Computed values

Calculations on cleavage of free TaHCl3⁺ into TaHCl2 and Cl with the charge retained on the Cl fragment with ωB97M-V//ωB97X-D3(BJ) (remark: not checked against measurements) yield a dissociation energy at 0 K of 10.14 eV.
With ωB97M-V//ωB97X-D3(BJ), we obtain for the gas-phase dissociation CH2ClCH2Cl⁻ (in loosely held pieces) → CH2ClCH2 + Cl⁻ (parent molecule: 1,2-dichloroethane) (remark: not checked against measurements) a dissociation energy at 0 K of 0.51 eV.
With ωB97M-V//ωB97X-D3(BJ), we obtain for the gas-phase dissociation InCl3(OMe2)⁻ → InCl2(OMe2) + Cl⁻ (remark: not checked against measurements) a dissociation energy at 0 K of 1.93 eV.
Calculations on the gas-phase dissociation Rh(EtCp)(CO)2⁺ → Rh(CO)2 + EtCp⁺ with ωB97M-V//ωB97X-D3(BJ) (remark: not checked against measurements; a ground state's spin is unsure) yield a dissociation energy at 0 K of 4.58 eV.
Calculations on the gas-phase dissociation SiO2⁻ → SiO⁻ + O with ωB97M-V//ωB97X-D3(BJ) (remark: not checked against measurements) yield a dissociation energy at 0 K of 6.25 eV.
With ωB97M-V//ωB97X-D3(BJ), we obtain for the fragmentation of gaseous WHF2⁺ to WHF⁺ and a neutral F atom (remark: not checked against measurements) a dissociation energy at 0 K of 5.95 eV.
With ωB97M-V//ωB97X-D3(BJ), we obtain for removal of one neutral bromine atom from gaseous SeOBr2⁻ to leave SeOBr⁻ (remark: not checked against measurements; a ground state's spin is unsure) a dissociation energy at 0 K of 2.24 eV.
With ωB97M-V//ωB97X-D3(BJ), we obtain for removal of one neutral chlorine atom from gaseous SiCl(NH2)⁻ to leave Si(NH2)⁻ (remark: not checked against measurements; a ground state's spin is unsure) a dissociation energy at 0 K of 4.75 eV.
With ωB97M-V//ωB97X-D3(BJ), we obtain for the gas-phase dissociation GaCl2(OPh)⁺ → GaCl(OPh)⁺ (rearranged) + Cl (remark: not checked against measurements) a dissociation energy at 0 K of 3.37 eV.
With ωB97M-V//ωB97X-D3(BJ), we obtain for the fragmentation of gaseous AlBr3(CO)⁺ to AlBr2(CO)⁺ and a neutral Br atom (remark: not checked against measurements) a dissociation energy at 0 K of 1.15 eV.
Calculations on the dissociation of rearranged Ni(O)H⁺ into NiH and O⁺ in the gas phase with ωB97M-V//ωB97X-D3(BJ) (remark: not checked against measurements) yield a dissociation energy at 0 K of 10.30 eV.
Calculations on the gas-phase dissociation SnHMe3⁺ → SnMe3 + H⁺ with ωB97M-V//ωB97X-D3(BJ) (remark: not checked against measurements) yield a dissociation energy at 0 K of 7.83 eV.
Calculations on removal of one neutral fluorine atom from gaseous TiF2Cl⁻ to leave TiFCl⁻ with ωB97M-V//ωB97X-D3(BJ) (remark: not checked against measurements; a ground state's spin is unsure) yield a dissociation energy at 0 K of 6.40 eV.
Calculations on the gas-phase dissociation CH2FCl⁻ (in loosely held pieces) → CHFCl + H⁻ with ωB97M-V//ωB97X-D3(BJ) (remark: not checked against measurements) yield a dissociation energy at 0 K of 3.72 eV.
With ωB97M-V//ωB97X-D3(BJ), we obtain for the gas-phase dissociation TiF4(NHMe2)⁻ → TiF3(NHMe2)⁻ + F (remark: not checked against measurements; a ground state's spin is unsure; spin-contaminated) a dissociation energy at 0 K of 6.48 eV.
Calculations on removal of one neutral iodine atom from gaseous SnOI2⁻ to leave SnOI⁻ with ωB97M-V//ωB97X-D3(BJ) (remark: not checked against measurements) yield a dissociation energy at 0 K of 1.38 eV.
With ωB97M-V//ωB97X-D3(BJ), we obtain for the dissociation of rearranged CoI3⁺ into CoI2 and I⁺ in the gas phase (remark: not checked against measurements; unsure, as CCSD(T) disagrees; includes a large, rough spin-orbit shift) a dissociation energy at 0 K of 2.48 eV.
With ωB97M-V//ωB97X-D3(BJ), we obtain for the gas-phase dissociation InCl3(NH3)⁺ → InCl3 + NH3⁺ (remark: not checked against measurements) a dissociation energy at 0 K of 1.19 eV.
Calculations on the gas-phase dissociation ZrCl2(NMe2)⁺ → ZrCl2⁺ + NMe2 with ωB97M-V//ωB97X-D3(BJ) (remark: not checked against measurements) yield a dissociation energy at 0 K of 4.47 eV.
With ωB97M-V//ωB97X-D3(BJ), we obtain for cleavage of free PdO(OH)⁺ into Pd(OH) and O with the charge retained on the O fragment (remark: not checked against measurements; spin-contaminated) a dissociation energy at 0 K of 6.32 eV.
With ωB97M-V//ωB97X-D3(BJ), we obtain for the gas-phase dissociation iPrCpH⁺ → C7H9⁺ (SMILES C[CH]C1=CC=CC1) + CH3 (parent molecule: 1-isopropylcyclopentadiene) (remark: not checked against measurements) a dissociation energy at 0 K of 1.66 eV.
With ωB97M-V//ωB97X-D3(BJ), we obtain for the gas-phase dissociation GaMe2(SH)⁻ → GaMe2⁻ + SH (remark: not checked against measurements) a dissociation energy at 0 K of 3.00 eV.
With ωB97M-V//ωB97X-D3(BJ), we obtain for gas-phase AsH3 elimination from HfF4(AsH3)⁻ yielding HfF4⁻ (remark: not checked against measurements) a dissociation energy at 0 K of 0.15 eV.
Calculations on the gas-phase dissociation RhCp(PMe3)⁻ → Rh(PMe3) + Cp⁻ with ωB97M-V//ωB97X-D3(BJ) (remark: not checked against measurements) yield a dissociation energy at 0 K of 1.82 eV.